OFR2 gives YIrPtSi2 (space group No. 129) (remark: doubtful: it includes the strain energy of another functional's geometry) a ΔEf of -1.13 eV/atom.
PBEsol gives Zr5TiN6 (space group No. 174) a ΔEf of -1.58 eV/atom.
HSE06 gives NbCoNi3Ag (space group No. 160) (remark: doubtful: it includes the strain energy of another functional's geometry) a ΔEf of 0.15 eV/atom.
SevenNet-0 (machine-learned potential) predicts that TiNb2Mo6 (space group P-31m) has a ΔEf of -0.21 eV/atom.
SevenNet-l3i5 (machine-learned potential) gives Ca2Ni (space group No. 63) a ΔEf of -0.10 eV/atom.
PBEsol predicts that SrPt2As2 (space group No. 14) has a ΔEf of -0.79 eV/atom.
PET-MAD-S 1.6 (machine-learned potential) predicts that Ag2Sn3Se8 (space group No. 12) has a ΔEf of -0.23 eV/atom.
LDA gives silicon ditelluride (SiTe2) (space group No. 72) (remark: doubtful: it includes the strain energy of another functional's geometry) a ΔEf of 0.06 eV/atom.
PBEsol gives Y2FeAl6 (space group No. 225) a ΔEf of -0.45 eV/atom.
SevenNet-0 (machine-learned potential) predicts that Ca3Pt4Si2 (space group No. 12) has a ΔEf of -0.97 eV/atom.
LDA predicts that Sc3AsTe (space group No. 11) (remark: doubtful: it includes the strain energy of another functional's geometry) has a ΔEf of -1.12 eV/atom.
r2SCAN predicts that Sc3Rh2PdGa3 (space group P-62m) has a ΔEf of -0.92 eV/atom.
r2SCAN+rVV10 gives Fe2CoPt3 (space group No. 123) (remark: doubtful: it includes the strain energy of another functional's geometry) a ΔEf of -0.27 eV/atom.
r2SCAN gives Sc6Se2TeS3 (space group No. 5) a ΔEf of -1.86 eV/atom.
HSE06+D3(BJ) gives Zr2VSe6 (space group No. 12) a ΔEf of -1.26 eV/atom.
N12 gives Cd2Hg4Zn6Te5Se7 (space group No. 5) (remark: doubtful: it includes the strain energy of another functional's geometry) a ΔEf of -0.38 eV/atom.
LDA gives Sc4BiSe3 (space group No. 139) (remark: doubtful: it includes the strain energy of another functional's geometry) a ΔEf of -1.45 eV/atom.
r2SCAN+D3(BJ)-ATM gives Cd2ZnSe3 (space group No. 44) a ΔEf of -0.77 eV/atom.
PBEsol predicts that Zr3Pt3ZnAl2 (space group Amm2) has a ΔEf of -0.99 eV/atom.
BLYP gives La4Cu2O (space group I4/mmm) (remark: doubtful: it includes the strain energy of another functional's geometry) a ΔEf of -0.90 eV/atom.
r2SCAN gives Al6P5Sb (space group No. 5) a ΔEf of -0.63 eV/atom.
MACE-MPA-0 (machine-learned potential) predicts that TaCu2Co3Al3 (space group Amm2) has a ΔEf of -0.23 eV/atom.
PBEsol gives Cs3Al2GaBi3H3 (space group R3) a ΔEf of -0.28 eV/atom.
PBEsol gives Sc2AsPO6 (space group R3m) a ΔEf of -2.54 eV/atom.